Calculated properties

- orthorhombic Al5PAs3Sb (C222), 40% unlike-species pairs, C2 ordering: MACE-MPA-0 (machine-learned potential) aggregate shear-wave velocity V_S 3.097 km s⁻¹, Debye temperature (elastic) 358.2 K